r²SCAN's bands with HSE06's correction to the gap (with spin-orbit coupling) predicts that orthorhombic distrontium silicide (temperature: 900, carriers: electrons, doping: 19) has a computed band gap with SOC of 0.81 eV.